Computed values

PBEsol run on Sr2Ni9Ga [Cmmm], Cd substituting for Ga, 1 in 4 finished: density of states within about 0.4 eV of the Fermi level = 1.339 states/eV per atom, spin polarisation near the Fermi level = -24.40 %, net spin moment of the cell = 7.578 μB, largest spin moment on one atom = 0.383 μB
r2SCAN+rVV10 run on TaNb3N4 [Pmm2] finished: density of states within about 0.4 eV of the Fermi level = 0.188 states/eV per atom
PBEsol run on C15 ZrCo2 [Fd-3m, no. 227] finished: density of states within about 0.4 eV of the Fermi level = 1.265 states/eV per atom
PBEsol run on tetragonal TaMo2B2 [P4/mbm, no. 127], Al on the B site, site fraction 1/12 finished: density of states within about 0.4 eV of the Fermi level = 0.440 states/eV per atom
r2SCAN+rVV10 run on hexagonal TiNiC [P-62m, no. 189], Si on the C site (next to 3 Ni and 6 Ti), site fraction 1/9 finished: density of states within about 0.4 eV of the Fermi level = 0.493 states/eV per atom
PBEsol run on monoclinic Hf3MoC2N2 [C2, no. 5] finished: density of states within about 0.4 eV of the Fermi level = 0.325 states/eV per atom
AM05 run on B2 PdAl [Pm-3m] (remark: doubtful) finished: density of states within about 0.4 eV of the Fermi level = 0.341 states/eV per atom
r2SCAN run on Sc5SnTe5 [C2/m] finished: density of states within about 0.4 eV of the Fermi level = 0.305 states/eV per atom
r2SCAN+D3(BJ) run on NbSe2 [P-6m2], Pb substituting for Nb (site 3 of 3), 1 in 12 finished: density of states within about 0.4 eV of the Fermi level = 0.668 states/eV per atom
PBEsol run on orthorhombic VRh2Pt [Ama2, no. 40], neutral missing Rh atom (next to 4 Pt, 4 Rh and 4 V), 32-site supercell finished: density of states within about 0.4 eV of the Fermi level = 0.814 states/eV per atom
r2SCAN+SOC run on Ba2GaAl4Si3 [P-4m2], neutral Ga-on-Si antisite (4-fold site), 40-atom cell (remark: doubtful) finished: density of states within about 0.4 eV of the Fermi level = 0.295 states/eV per atom
PBEsol run on hexagonal NbV2 [P63/mmc, no. 194], Mo on the vanadium site (6-fold site), Mo doping level: 12.5% finished: density of states within about 0.4 eV of the Fermi level = 0.877 states/eV per atom
SOGGA11 run on rhombohedral Ag7Cu2 [R-3, no. 148], neutral Cu self-interstitial, 36-site supercell (remark: doubtful) finished: density of states within about 0.4 eV of the Fermi level = 0.252 states/eV per atom
r2SCAN+SOC run on Ni5GaBi [P4/mmm], Ge substituting for Bi, 1 in 4 finished: density of states within about 0.4 eV of the Fermi level = 0.707 states/eV per atom
HSE03 run on PdNi7Ge2Si6 [Pm], neutral Ge-on-Ni antisite (next to 2 Ni, 2 Pd and 6 Si), 32-atom cell finished: density of states within about 0.4 eV of the Fermi level = 0.279 states/eV per atom
PBEsol run on tetragonal Ca2Pt4ZnSn3 [P-4m2, no. 115], neutral Pt self-interstitial, 30-site supercell finished: density of states within about 0.4 eV of the Fermi level = 0.466 states/eV per atom